Simulation summary

CoNi4Fe3 (space group I4/mmm) by MACE-MPA-0 (machine-learned potential) → Hill-averaged shear modulus GH 94.40 GPa, polycrystalline Young's modulus (Hill) 244.0 GPa, largest normal-mode wavenumber at the simulation cell's Brillouin-zone center 265.1 cm-1, polycrystalline Poisson's ratio ν (Hill average) 0.292, vL (polycrystal) 6.164 km s⁻¹, transverse sound velocity vt of the polycrystalline aggregate 3.339 km s⁻¹
ordered MnGa0.25Al0.75 (space group Pmmm), spins ferromagnetic by DFT (LDA) (remark: doubtful: it includes the strain energy of another functional's geometry) → ΔHf -0.08 eV/atom
V2AlN (space group P6_3/mmc), on the lattice of Ti2AlN by HSEsol → electronic density of states near the Fermi level (within about 0.2 eV) 0.506 states/eV per atom
Hf5Mn4Cu (space group P4/mmm), +2.4% uniaxial strain along [110] by SOGGA → electronic density of states near the Fermi level (within about 0.2 eV) 1.207 states/eV per atom, maximum site-projected spin moment 0.000 μB